Computed values

When aluminium nitride in P63mc, No. 186 (B4 structure, fully relaxed (pure) shear in the (10-10)[0001] system) is calculated with r2SCAN meta-GGA, the energy increase ΔE relative to the unsheared crystal at 21% shear strain is 170.6 meV per atom and the energy increase ΔE relative to the unsheared crystal at 24.5% shear strain is 228.2 meV per atom.
We ran r2SCAN meta-GGA on elemental silicon in Fd-3m, No. 227 (under (111)[-1-12] shear, all other stress components relaxed) and found that its energy increase ΔE relative to the unsheared crystal at 1.4% shear strain is 0.8 meV per atom, its energy increase ΔE relative to the unsheared crystal at 3.5% shear strain is 4.8 meV per atom, its energy increase ΔE relative to the unsheared crystal at 7% shear strain is 19.6 meV per atom, its energy increase ΔE relative to the unsheared crystal at 10.5% shear strain is 44.9 meV per atom, its energy increase ΔE relative to the unsheared crystal at 14% shear strain is 81.0 meV per atom and its energy increase ΔE relative to the unsheared crystal at 17.5% shear strain is 127.6 meV per atom.